DFT results

[r²SCAN+rVV10 with HSE06 band edges] Nb₂O₅(111)–Pb(111) interface: electron barrier = 0.51 eV
[HSE06 with spin–orbit coupling] AlAsP (12.5% P)–GaAsP (25% P) heterointerface grown on GaAs(001): electron barrier from the first layer into the second = 0.096 eV, hole barrier from the first layer into the second = -0.563 eV, theoretical first layer's gap = 1.974 eV, theoretical second layer's gap = 1.506 eV
[r²SCAN+rVV10] BeS(110) with a Sr₃Sn₂O₇(100) overlayer: work of separation = 0.84 J/m², shortest distance across = 1.49 Å, interface dipole = -2.67 eV
[r²SCAN+rVV10 with HSE06 band edges] LaScO₃(100) on tetragonal BaTiO₃(110): valence offset (film less substrate) = -0.20 eV, conduction offset (film less substrate) = 2.36 eV